Crystal  Case  Functional  Mean length of its Ti-O bonds to the surface (before the kick) [Å]  Ti-Cl bond length within the group (before the kick) [Å]  Total Bader charge of the group (before the kick) [e]  Bader charge of the kicked Ti (before the kick) [e]  Mean Bader charge of the O bonded to it (before the kick) [e]
chlorinated rutile TiO2(110), with 2.6 terminal Cl and 2.6 bridging Cl per nm²  recoil ejection of TiCl from the surface, TiCl with 5 Ti-O bonds to the surface given a translational kick straight out along the normal, its Ti starting 2.21 Å under the highest atom, in a 1.15 nm² cell at 0 K  r²SCAN  2.03  2.21  1.73  2.22  -1.15